InNi9Sb2 (P-3m1, #164) by DFT-LDA -> electronic DOS in a window of about ±0.4 eV centered on the Fermi energy 0.668 states/eV per atom
Al2O3S5W2 (Imm2, #44) by rev-vdW-DF2 (remark: doubtful) -> electronic DOS in a window of about ±0.4 eV centered on the Fermi energy 0.222 states/eV per atom
ZrNbMoN3 (P-3m1) by HSE -> electronic DOS in a window of about ±0.4 eV centered on the Fermi energy 0.336 states/eV per atom
Y6Cu2AlIn3 (I4mm) by HISS -> electronic DOS in a window of about ±0.4 eV centered on the Fermi energy 0.450 states/eV per atom